DFT results

| formula | case | method | remark | nuclear quadrupole coupling constant C_Q of ¹⁷O [MHz] |
|---|---|---|---|---|
| InGaZnO₄ in the amorphous phase | O atom (bonded to 2 Ga and 1 Zn; 3.93 Å from the defect) at an O vacancy holding one H (charge +1; as H on metal; the missing O was bonded to 1 Ga and 3 Zn; nearest metals Zn at 1.8 Å, Zn at 1.9 Å, Zn at 2.6 Å, Ga at 3.0 Å and In at 3.4 Å) | LAK on r2SCAN geometries | such values missed their lab check; a learned potential made the glass | 3.27 |